DFT results

Crystal & Case & Functional & Remark & Result \\
\hline
clean TiN(100) surface & reaction Ru(EtCp)2 → C14H17Ru* + H* (by C-H scission, on the surface's metal atoms; Ru(EtCp)2 = bis(ethylcyclopentadienyl)ruthenium) at a full inhibitor layer of p-toluidine (bound by toluidine → C7H8N* + ½ H2; 5.6 per nm²), less one molecule per cell,, 1.78 nm² supercell, gas pressure 10 Pa & transition-state theory on optB88-vdW//r2SCAN+rVV10 & not checked against measurements; from a constrained structure, not a true saddle; with estimated vibrations & Arrhenius activation energy of the reaction from the adsorbed state (250 °C) 4.17 eV; log10 of the rate constant of the reaction from the adsorbed state in s⁻¹ (250 °C) -26.7; log10 of the reaction probability per collision (250 °C) -36.9 \\
clean Cu(111) surface & reaction [C4H11O3Si]H* + HfCp(NMe2)3 → [C4H11O3Si]Hf(C5H5)(NMe2)2* + HNMe2 (HfCp(NMe2)3 = (cyclopentadienyl)tris(dimethylamido)hafnium) at a full inhibitor layer of butyltrihydroxysilane (bound by Si(nBu)(OH)3 → SiC4H11O3* + ½ H2; 5.4 per nm²), less one molecule per cell,, 1.48 nm² supercell, gas pressure 10 Pa & transition-state theory on optB88-vdW//r2SCAN+rVV10 & not checked against measurements; from a constrained structure, not a true saddle; the reference layer relaxed to a lower form; with estimated vibrations & Arrhenius activation energy of the reaction from the adsorbed state (250 °C) 2.49 eV; log10 of the rate constant of the reaction from the adsorbed state in s⁻¹ (250 °C) -11.2; log10 of the reaction probability per collision (250 °C) -24.0 \\
clean Ru(0001) surface & reaction Ru(tmm)(CO)3 → Ru(tmm)(CO)2* + CO* (Ru(tmm)(CO)3 = tricarbonyl(trimethylenemethane)ruthenium) at a full inhibitor layer of phenol (bound by phenol → C6H5O* + ½ H2; 2.5 per nm²), less one molecule per cell,, 1.57 nm² supercell, gas pressure 10 Pa & transition-state theory on rev-vdW-DF2//r2SCAN+rVV10 & not checked against measurements; with estimated vibrations & Arrhenius activation energy of the reaction from the adsorbed state (250 °C) 0.30 eV; log10 of the rate constant of the reaction from the adsorbed state in s⁻¹ (250 °C) 10.1; log10 of the reverse rate constant in s⁻¹ (250 °C) 11.8; log10 of the forward rate per site in s⁻¹, ignoring the reverse reaction (250 °C) 4.2 \\
OH-terminated amorphous SiO2 (4.1 OH nm⁻²) & reaction [C2H3O2]* + CoCp(CO)2 → [C2H3O2]Co(C5H5)(CO)* + CO (CoCp(CO)2 = dicarbonyl(cyclopentadienyl)cobalt) at a full inhibitor layer of acetic acid (bound by AcOH + OH* → C2H3O2* + H2O; 3.4 per nm²), 1.45 nm² supercell, gas pressure 10 Pa & transition-state theory on ωB97M-V//r2SCAN+rVV10 & not checked against measurements; an unconfirmed saddle; its electronic state is in doubt; one patch of a glass that a learned potential made; the slab has a lower form; with estimated vibrations & Arrhenius activation energy of the reaction from the adsorbed state (250 °C) 1.62 eV; log10 of the rate constant of the reaction from the adsorbed state in s⁻¹ (250 °C) -2.8; log10 of the reverse rate constant in s⁻¹ (250 °C) 11.3; log10 of the reaction probability per collision (250 °C) -14.1 \\